Simulation summary

We ran MVS on the AlHf4P (101) surface (space group P4/mcc, no. 124) (thickness t = 8.2 Å) and found that its density of states N(E) averaged over approximately EF ± 0.2 eV is 0.618 states/eV per atom.